Computed values

## gas-phase reaction SbCl3(SMe2) → SbCl3 + Me2S
ωB97M(2)//PBE0-D3(BJ) results
remark: not checked against measurements
bond dissociation enthalpy at 298 K: 36.8 kJ/mol